1. Sc2 Se3 (Pnma), +4.5% biaxial strain parallel to (001): HSE06 V/N 22 Å^3/atom
2. At1 Cl2 Li3 (Imm2): PET-MAD-S 1.6 (machine-learned potential) V/N 25 Å^3/atom
3. Al1 Sn1 V6 (Pm-3): MACE-MPA-0 (machine-learned potential) V/N 15 Å^3/atom
4. Ba1 O8 Ta2 Ti1 (P-3m1): PET-OMAD-S (machine-learned potential) V/N 17 Å^3/atom